DFT results

Calculations on BaHfBi₂ in No. 166 (biaxially strained by +2% in the (0001) plane, cell otherwise fixed) with MS-PBEl yield a density of states within about 0.2 eV of the Fermi level of 0.244 states/eV per atom, a mean Fermi velocity of 5.389 10⁵ m/s, an energy relative to the unstrained cell of 6.971 meV/atom and a mean in-plane stress, positive in tension of 1.736 GPa.

With r2SCAN+rVV10, we obtain for ordered LiIn₀.₇₅Ga₀.₂₅ in No. 123 (remark: doubtful) a density of states within about 0.2 eV of the Fermi level of 0.265 states/eV per atom.

Calculations on ZrVB4 in P6/mmm (on the lattice of TaVB4) with HSE yield a density of states within about 0.2 eV of the Fermi level of 0.229 states/eV per atom.

Calculations on SnGe₂ in No. 164 (+1% (0001) biaxial strain) with BEEF-vdW yield a density of states within about 0.2 eV of the Fermi level of 0.082 states/eV per atom, an energy relative to the unstrained cell of 1.626 meV/atom and a mean in-plane stress, positive in tension of 1.006 GPa.

With mBEEF, we obtain for HfNb₂Mo₃ in No. 65 a density of states within about 0.2 eV of the Fermi level of 0.861 states/eV per atom.

Calculations on Ta₄Nb₄MnFe in No. 65 with WC yield a density of states within about 0.2 eV of the Fermi level of 0.791 states/eV per atom.

With WC, we obtain for LaMgPtGe₂ in No. 119 a density of states within about 0.2 eV of the Fermi level of 0.253 states/eV per atom.

Calculations on TiRu₇ in No. 35 with r²SCAN yield a density of states within about 0.2 eV of the Fermi level of 0.853 states/eV per atom.